Simulation summary

compound	symmetry	case	functional	remark	isotropic ¹¹B hyperfine coupling a [MHz]	axial ¹¹B hyperfine coupling b (A∥ = a + 2b) [MHz]	quadrupole coupling eQVzz/h of ¹¹B [MHz]	net spin on the atom (in its Voronoi cell) [electrons]
h-BN	P63/mmc	interstitial H next to interstitial H, at the measured lattice, charge -1, spin 1/2, about C2h symmetry, nucleus: B with 1 H at 1.41 Å and 3 N at 1.49 to 1.50 Å, 1.41 Å from the atom with the most spin, mean of 2 alike	DD-PBE0 on HSE06 geometries	this charge is never the stable one	50.4	17.1	1.49	0.120